First-principles data

* W2Fe3Si (P63/mmc): r²SCAN (remark: doubtful) lowest zone-centre optic mode frequency (negative when imaginary) 105.0 cm-1
* Zr3S2Se4 (C2/m), ultrathin sheet, 2 layers: LDA calculated lowest direct bandgap 0.601 eV